DFT results

- InGaZnO$_4$ (amorphous, quench rate = 270 K/ps), Zn atom (neighbours O at 1.88, 1.95, 2.02 and 2.17 Å; nearest metal Ga at 2.83 Å), defect-free, melt-quenched sample 1: r²SCAN (remark: not checked against measurements; a learned potential made the glass) initial-state Zn 1s binding-energy shift (relative to its element's mean in the defect-free film) 0.20 eV
- amorphous SiO$_2$ with 4.1 OH per 100 Å² of surface, benzotriazole adsorbed, supercell area of 1.45 nm²: r2SCAN+rVV10 (remark: not checked against measurements; one patch of a glass that a learned potential made; the slab has a lower form) molecular adsorption energy (negative if bound) -1.44 eV